Calculated properties

At the optB88-vdW//rev-vdW-DF2 level, cyclo[CH<sub>2</sub>CH<sub>2</sub>CH<sub>2</sub>CH<sub>2</sub>CH<sub>2</sub>CH<sub>2</sub>]* → cyclo[CH<sub>2</sub>CH<sub>2</sub>CH<sub>2</sub>CH<sub>2</sub>CH<sub>2</sub>CH]* + H* on Ru(10-15) (remark: the same calculation in rev-vdW-DF2 missed its lab check) shows an activation energy (E<sub>a</sub>) relative to the adsorbed reactant state of 0.47 eV and a saddle-point energy with respect to the gaseous reactant of -0.42 eV.
According to r2SCAN-D4//ωB97X-D3(BJ), the gas-phase dissociation TMCTS → C3H13O4Si4 (SMILES C[SiH]1O[SiH]O[SiH](C)O[SiH](C)O1) + CH3 (parent molecule: 2,4,6,8-tetramethylcyclotetrasiloxane) (remark: not checked against measurements) has an energy required to break the bond at T = 0 K of 3.74 eV.
According to DFT-LDA, TiO<sub>2</sub> in the anatase structure ((001) film clamped to the lattice of CaRuO3, space group I41/amd, the ideal anatase cell's axes a ≤ b, single domain at 0 K and fixed strain) (remark: the same calculation in r2SCAN+rVV10 missed its lab check) has an effective dielectric constant perpendicular to the film plane over a ±1 MV/cm field range of 27.1, a change in out-of-plane polarization from 0 to 1 MV/cm of 2.31 μC/cm² and a dielectric energy storage density under a field of 1 MV/cm perpendicular to the film of 1.15 J/cm³.
At the TASK on r2SCAN geometries level, molybdenum-doped P6₃mc ZnO with 2.08% substitution on the zinc sublattice (8.8×10²⁰ dopant atoms/cm³) (periodic neutral impurities, r2SCAN lattice of the undoped host, spin-orbit coupling neglected) (remark: not checked against measurements) shows a dopant scattering strength for electrons 1.05 eV from the band edge at scattering vector 0.60 Å⁻¹, as rms matrix element times cell volume of 34 eV Å³.
According to DFT (PBEsol), tetragonal (P42/nmc) HfO2 with Sm on 18.8% of the cation sites and compensating vacancies on 4.69% of the O sites (stress-free, one quasi-random Hf26Sm6O61 cell) (remark: the same calculation in r2SCAN+rVV10 missed its lab check; the tetragonal cell is distorted, and is tetragonal only on average; the cell is held, and may deform if free; nearer to cubic than to tetragonal) has a ⟨ε^S⟩, static relative permittivity of 32.0, a smallest eigenvalue of the static ε<sub>r</sub> tensor at zero strain change of 26.4, a median principal value of the static relative permittivity tensor, constant strain of 31.6 and a highest principal component of the static clamped-strain permittivity of 37.9.
According to ωB97M-V/C-PCM//B3LYP-D4, the aqueous oxidation of the Si-Si bond of SiF3-SiH3 (a cluster model of silicon) by H2O2 (3 further explicit waters, etchant at 1 mol/L, multistep oxidation) (remark: this method missed its lab check) has a Gibbs energy change ΔG for forming the prereaction complex from the separated reactants at 25 °C of 26.6 kJ/mol, a ΔG of TS1 for Si-O bond formation at 25 °C with respect to the separate reactants of 34.3 kJ/mol, a free energy of intermediate 1 (adduct) at 25 °C with respect to the separated reactants of 32.8 kJ/mol, a relative Gibbs energy of the adduct INT2 (25 °C, separated reactants as zero) of 40.5 kJ/mol, a Gibbs energy of the third transition state relative to the separated reactants (Si-O forms, Si-Si breaks, O-O breaks and H transfer, 25 °C) of 73.1 kJ/mol and a Gibbs free energy change from the separated reactants to the product complex at 25 °C of -516.1 kJ/mol.
According to r2SCAN meta-GGA, the C<sub>O</sub>–H<sub>i</sub> complex in bixbyite In<sub>2</sub>O<sub>3</sub> (#206) (charge -1, C1 symmetry, local vibrational mode: the 3rd highest of 4, an asymmetric In-C-In stretch) has a mode kinetic energy fraction on the defect C of 0.81, a mode kinetic energy fraction on the defect H of 0.04 and an angle between ⟨111⟩ and the displacement of the defect C atom of 22 degrees.
At the LAK ΔSCF on r2SCAN geometries level, an In atom (with a share of the trapped electrons; neighbours O at 2.04, 2.11, 2.18 and 2.35 Å; nearest metal In at 2.94 Å; 2.14 Å from the defect) at an O vacancy (charge 0; the missing O was bonded to 4 In; nearest metals In at 1.9 Å, In at 2.1 Å, In at 2.2 Å, Ga at 3.3 Å and In at 3.6 Å) in In-Ga-O in the amorphous phase (In:Ga at. ratio 1:2) (remark: not checked against measurements; a learned potential made the glass) shows an In 3d chemical shift in binding energy, referenced to the average of all In sites in the defect-free film of -0.32 eV.
According to r2SCAN+rVV10//rev-vdW-DF2, solid Fe(C8H18N)2 (C8H18N has SMILES CC(C)(C)[N-]C(C)(C)C) (crystal type: molecular, space group: P212121, formula units per primitive cell: 4) (remark: the same calculation in rev-vdW-DF2 missed its lab check on differences between like compounds; the crystal's structure is less sure, from a coarse mesh) has a static sublimation energy without vibrational contributions of 134.7 kJ/mol and an estimated sublimation enthalpy ΔH<sub>sub</sub> at 298 K (static ΔE<sub>sub</sub> − 2RT) of 129.7 kJ/mol.
According to r2SCAN meta-GGA, wurtzite-type AlN doped with magnesium on 8.33% of the cation sites and oxygen on 8.33% of the anion sites (cell and ions relaxed to zero stress, one Al<sub>44</sub>Mg<sub>4</sub>N<sub>44</sub>O<sub>4</sub> SQS cell, single ferroelectric domain) (remark: not checked against measurements) has a stiffness matrix element C11 of 379 GPa, a stiffness matrix element C12 of 134 GPa, a stiffness matrix element C13 of 106 GPa, a stiffness matrix element C33 of 347 GPa and a stiffness matrix element C44 of 115 GPa.
At the ωB97M-V without VV10//ωB97X-D3(BJ) level, gaseous VI3 (name: vanadium triiodide) shows a μ<sub>tot</sub> of 0.33 D.
At the HISS level, an interstitial H<sub>2</sub> molecule in amorphous In-Ga-Zn oxide (In:Ga:Zn = 1:4:1) (remark: a learned potential made the glass; not checked against measurements) shows a standard deviation across sites next to voids of the minimum single-jump diffusion barrier of H<sub>2</sub> (q = 0) of 0.57 eV and a standard deviation σ over sites neighbouring voids of the smallest single-jump energy barrier for H<sub>2</sub> to form a metal–hydrogen bond and an OH group in the 0 charge state of 0.37 eV.
According to HISS, near-interface oxygen vacancy in a-HfO<sub>2</sub>/a-InGa<sub>3</sub>Zn<sub>2</sub>O<sub>8</sub> (site with 1 Ga and 3 In neighbors in amorphous InGa<sub>3</sub>Zn<sub>2</sub>O<sub>8</sub>, 4.0 Å away from interface 2, electron chemical potential at the a-InGa<sub>3</sub>Zn<sub>2</sub>O<sub>8</sub> VBM, with respect to O<sub>2</sub> molecules) (remark: one site in one model; includes a wider rearrangement of the stack; not converged with the cell's size; a lower structure may be missing; not checked against measurements) has an E^f (q = +2) of -4.20 eV.
At the RPBE//rev-vdW-DF2 level, CH<sub>3</sub>CHCH<sub>2</sub> surface species on a NiSi<sub>2</sub>(111) slab with silicon termination (remark: the same calculation in rev-vdW-DF2 missed its lab check) shows an adsorption energy ΔE<sub>ads</sub> (exothermic negative) of -0.33 eV and an E<sub>form</sub> using CH<sub>4</sub> gas and H<sub>2</sub> gas as references of 2.71 eV.
According to PBEsol on r2SCAN+rVV10 geometries, oxygen-deficient Al-doped rutile TiO<sub>2</sub> (2 Ti-site Al and 1 O vacancy in 8 f.u.) ((101) film, biaxial strain ε = -1%, minimum-energy configuration among those sampled, P1, ideal rutile coordinate system) (remark: not checked against measurements) has a mean Born effective charge Z*<sub>aa</sub> of Al of 3.45 e, an average Born effective charge of Al along the b axis of 3.43 e, a mean Born effective charge Z*<sub>cc</sub> of Al of 3.49 e, a mean Born effective charge Z*<sub>aa</sub> of Ti of 5.29 e, an average Born effective charge of Ti along the b axis of 5.26 e and a mean Born effective charge Z*<sub>cc</sub> of Ti of 6.39 e.
At the PBE0-D3(BJ)//ωB97X-D3(BJ) level, the gas-phase ion-pair formation e⁻ + Hf(OMe)4 → Hf(OMe)3⁺ + OCH3⁻ + e⁻ (remark: not checked against measurements) shows a thermochemical reaction threshold ΔE(0 K) of 9.47 eV.
At the LAK on r2SCAN geometries level, an In atom (bonded to 5 O; 3.93 Å from the defect) at an O vacancy holding two H (charge +2; as one H on metal and a hydroxyl; the missing O was bonded to 1 In, 1 Ga and 2 Zn; nearest metals Ga at 1.8 Å, Zn at 2.1 Å, In at 2.5 Å, Zn at 2.9 Å and Zn at 3.5 Å) in amorphous phase of In-Ga-Zn-O with 4:2:3 cation stoichiometry (remark: such values missed their lab check, which had only other elements; a learned potential made the glass) shows a ¹¹⁵In NMR quadrupolar coupling parameter C_Q of 234 MHz.
At the r2SCAN+rVV10 level, HNEtMe adsorbed on bare NiSi(010), in the setting Pnma, whose b is the shortest axis (non-dissociative adsorption, θ = 0.89 nm⁻²) (remark: not checked against measurements; the thin slab distorts; the surface is metastable, as it has a lower form) shows an adsorbate binding energy E<sub>b</sub> (more negative = stronger binding) of -1.80 eV.
According to DFT-LDA, an α-In<sub>2</sub>Se<sub>3</sub> bilayer with inward-facing fourfold-coordinated sides along the AcBbA BcCaB → AcBbA CaAbC sliding path (in-plane lattice strained +4% along both axes, site letters run upward, cations lowercase and anions uppercase) (remark: not checked against measurements; the LDA lacks long-range dispersion) has a binding energy between the layers of 11.32 meV Å⁻².
According to r2SCAN ΔSCF on r2SCAN+rVV10 geometries, a Cl atom (no bond to the surface; accepting 5 H bonds from N) of reacted HCl (split into Cl (with no bond to the surface) and H (on N)) on β-Si<sub>3</sub>N<sub>4</sub>(0001) (6.0 NH<sub>2</sub>/nm², 6.0 NH/nm²) (adsorption density 0.67 nm⁻²) (remark: not checked against measurements; other products may be lower) has a Cl 2p3/2 binding energy shift relative to Cl bonded to H in gas-phase HCl of -6.04 eV, a Cl 2p3/2 initial-state shift vs. H-bound Cl in HCl(g) of -3.55 eV and a screening contribution to the Cl 2p3/2 binding energy shift with respect to Cl bound to H in gaseous HCl of -2.49 eV.
At the HSE06 (partly with r2SCAN force constants) + T-matrix and Boltzmann transport level, Nb on C's site in 4H-SiC (P63mc) (4H polytype, quasi-cubic (k) C site, charge +2, 1 unpaired electron, Nb relaxed off the site, no free-carrier scattering, 1e20 defects/cm³, averaged over directions) (remark: the same calculation in r2SCAN missed its lab check on dopants that give free carriers; leaves out scattering by the defect's spin or reorientation; from a small supercell, whose images affect the defect strongly) shows a LTC at 300 K with the defect modelled solely by its mass difference ΔM of 184 W m⁻¹ K⁻¹.
At the harmonic transition-state theory on optB88-vdW//rev-vdW-DF2 level, the reaction Rh(EtCp)(chd)* → Rh(cyclo[CH2CHCHCHCHCH])(EtCp)* + H* on Rh(211) (chd: 1,3-cyclohexadiene) (remark: the same calculation in rev-vdW-DF2 missed its lab check on barriers; further bonds break past the saddle) shows a log10 k<sub>f</sub>(200 °C) in s⁻¹ of 7.9, a log10 k<sub>f</sub>(300 °C) in s⁻¹ of 8.8, a log10 k<sub>f</sub>(400 °C) in s⁻¹ of 9.5 and a log10 of the reactive sticking probability at 300 °C of 0.0.
According to r2SCAN meta-GGA, Mg at the coincidence interface of Cu(111) with Ta-terminated trigonal Ta2N(0001) (substituting on the most open Cu site, one solute atom per 0.72 nm², matched at 13:9 surface cells, rotated by 13.9°, Ta2N strained by -1.2% and -1.2%) (remark: not checked against measurements; an idealized interface, with no sites tried inside the Ta2N) has an energy of the segregated solute minus that of the solute on a substitutional site in bulk Cu of 0.17 eV.
At the scalar-relativistic LDA level, an isolated system of one neutral antimony atom and one neutral thallium atom (most stable electronic state found within the spin-unrestricted approach) (remark: unlike r2SCAN's) shows a net number of unpaired spins at a separation of 0.5 Å of 2 and a net number of unpaired spins at a separation of 2.2 Å of 0.00.
According to r2SCAN+rVV10//rev-vdW-DF2, CpH adsorbed on N-terminated ε-TaN(10-11) (remark: the same calculation in rev-vdW-DF2 missed its lab check) has an adsorption energy ΔE<sub>ads</sub> (exothermic negative) of -3.07 eV and an E<sub>form</sub> using CH<sub>4</sub> gas and H<sub>2</sub> gas as references of 3.70 eV.
At the B2GP-PLYP-D3(BJ)//ωB97X-D3(BJ) level, the gas-phase dissociative electron attachment e⁻ + Ni(CO)3(SMe2) → Ni(CO)2(SMe2)⁻ + CO (remark: not checked against measurements; the double hybrid and the other functionals disagree; spin-contaminated) shows a thermochemical reaction threshold ΔE(0 K) of 3.16 eV.
According to ωB97M-V/SMD//B3LYP-D4 with no outer waters, aqueous [AgCl3]²⁻ (trigonal planar, singlet) has an Ag–Cl Wiberg BO of 0.21.
According to HSE06 on r2SCAN+rVV10 geometries, a 180° ferroelectric domain wall lying in the (10-10) plane of wurtzite Ga<sub>0.565</sub>Sc<sub>0.435</sub>N (IDB* zigzag inversion boundary, a single random decoration of 216 lattice sites) (remark: not checked against measurements) has a γ<sub>DW</sub> of 191 mJ/m² and an average Peierls-type barrier for one-step motion of a flat domain wall of 240 mJ/m².
According to LAK on r2SCAN geometries, an O atom (bonded to 3 In and 1 Zn; 3.23 Å from the defect) at an O vacancy (charge 0; the missing O was bonded to 4 In; nearest metals In at 1.7 Å, In at 1.9 Å, In at 2.1 Å, In at 2.6 Å and Zn at 3.2 Å) in amorphous phase of In-Ga-Zn-O with 5:1:3 cation stoichiometry (remark: such values missed their lab check; a learned potential made the glass; it may ionize in a larger cell) has a nuclear quadrupole coupling constant C_Q of ¹⁷O of 2.02 MHz.
According to DD-PBE0, a peroxo defect of charge +2 arising from hole self-trapping in noncrystalline In-Zn oxide (In:Zn molar ratio 1:3) (on atoms within a few Å of an O site at the top of the valence band, originally bonded to Zn at 1.91 Å, Zn at 2.06 Å, Zn at 2.08 Å, In at 2.15 Å, Fermi level at the conduction band minimum, against the perfect film) (remark: a learned potential made the glass; not checked against measurements, and a related check on crystals missed; one site in one model) has a defect formation energy E^f[X^q] for q = +2 of 3.55 eV.
At the LAK on r2SCAN geometries level, an O atom (bonded to 1 In, 1 Ga and 1 Zn at 1.80 to 2.10 Å) in InGaZnO<sub>4</sub> in a low-density amorphous state at 4.75 g/cm³ (non-defective cell, melt-quench realization 4) (remark: such values missed their lab check; a learned potential made the glass) shows a nuclear quadrupole coupling constant C_Q of ¹⁷O of 4.23 MHz.
At the B2GP-PLYP-D3(BJ)//ωB97X-D3(BJ) level, gaseous MoCpH(CO)2 (name: dicarbonyl(cyclopentadienyl)hydridomolybdenum) (remark: not checked against measurements) shows a vertical detachment energy of the anion of 2.52 eV.